{"formula": "Ir-on-Ir(100) thermal ALD with a CpIr(CH2=CHCH=CH2) half-cycle followed by the H2O half-cycle", "case": "doses: 10 Pa for 2 s then 100 Pa for 10 s, with 5 s purges", "xc": "a mean-field microkinetic model on optB88-vdW//rev-vdW-DF2 (worse than guessing on published processes)", "remark": "this model missed its lab check; the model has no sink for the precursor's carbon, so any that stays limits growth; no sign that the precursor is stable", "T_max of the ALD window (temperature scan from 50 to 400 °C) [°C]": 400}
{"formula": "thermal ALD of Ni on Ni(111) using Ni(acac)2 and O2", "case": "doses: 10 Pa for 2 s then 100 Pa for 10 s, with 5 s purges, acac: acetylacetonate", "xc": "a mean-field microkinetic model on rev-vdW-DF2 (worse than guessing on published processes)", "remark": "this model missed its lab check; the growth of metal is probably false, as such processes give oxides; may miss an oxide, with no Hubbard U; the model has no sink for the precursor's carbon, so any that stays limits growth; no sign that the precursor is stable; saturation is unsure, as dense layers rebuild the surface; rests on which adsorbates are assumed to crowd each other; the precursor may go on decomposing, so the real window may end far lower; the film may be impure", "T_max of the ALD window (temperature scan from 50 to 400 °C) [°C]": 400}